| Crystal | System | Method | Remark | ¹⁷O quadrupolar coupling constant C_Q [MHz] |
|---|---|---|---|---|
| non-crystalline InGaZnO4 formed by cooling at 3 kelvin per picosecond | O atom (bonded to 2 In and 1 Zn at 1.89 to 2.06 Å) (the higher in coupling of 2 such), non-defective cell, melt-quench realization 3 | LAK on r2SCAN geometries | such values missed their lab check; a learned potential made the glass | 5.20 |